Substitutional antimony on the tellurium site (site 1 of 3) in MoVSeTe3 (No. 156) (1 in 12) was studied in r²SCAN+D3(BJ), where its energy of substitution equals 1.26 eV. Substitutional cobalt on the platinum site in sperrylite (PtAs2) (1 in 8) was studied in r²SCAN+rVV10 (remark: doubtful: it includes the strain energy of another functional's geometry), where its energy of substitution equals 1.33 eV. Within DFT (PBE), substitutional zinc on the aluminum site in MgAu2Al (No. 194) (1 in 8) is found to have an energy of substitution of 0.32 eV. H substituting for O (3-fold site) in monoclinic HfO2 (P21/c) (1 in 16) was studied in DFT (PBE), where its energy of substitution equals 5.93 eV.